Simulation summary

intermetallic Mn2Co3Al [Cmmm] by r²SCAN+rVV10 → net moment 1.34 μB/atom
intermetallic SrNiCu2 [R-3m], (10-10) surface, 7.1 Å thick layer by HSE06 → work function 3.44 eV